{"formula": "baddeleyite-type HfO2", "case": "N atom occupying an O lattice site neighboring an interstitial H atom, charge -1, spin 1/2, on the O site with 3 Hf at a mean 2.08 Å, about C1 symmetry, nucleus: Hf with 6 O at 2.11 to 2.25 Å, 1 N at 2.15 Å and 1 H at 2.39 Å, with the most spin", "xc": "PBEsol on HSE06 geometries", "remark": "hardly checked against measurements for such a metal; this charge is never the stable one; the orbital term is left out, and may be large; the isotropic part lacks core polarization", "isotropic ¹⁷⁷Hf hyperfine coupling a [MHz]": -4.96, "axial ¹⁷⁷Hf hyperfine coupling b (A∥ = a + 2b) [MHz]": 5.23}